Computed values

According to r2SCAN+rVV10, an isolated Mn adatom on Pt(100) has a distance to the closest Pt atom at the energetically most favorable site of 2.55 Å, a h_ad at the global-minimum site (zero at the clean surface's outermost atom) of 1.62 Å, a QTAIM (Bader) charge at the minimum-energy site of 0.95 e and an adatom local spin magnetic moment, magnitude, by Hirshfeld analysis at the energetically most favorable site of 4.44 μ_B.